First-principles data

| compound | space group | method | result |
|---|---|---|---|
| PtRuTa$_2$ | C2/m | r2SCAN meta-GGA | magnitude of e²qQ/h at the Ru site 68.5 MHz; highest NQR transition frequency for Ru 20.4 MHz |
| NbNiPt6 | Fmmm | r2SCAN meta-GGA | magnitude of e²qQ/h at the Ni site 16.3 MHz; highest NQR transition frequency for Ni 8.24 MHz |
| Sc4BiAsSe2 | P2/m | r2SCAN meta-GGA | magnitude of e²qQ/h at the As site 5.31 MHz; highest NQR transition frequency for As 2.70 MHz |
| Pt2HfGa | P63/mmc | r2SCAN meta-GGA | magnitude of e²qQ/h at the Ga site 47.3 MHz; highest NQR transition frequency for Ga 23.7 MHz |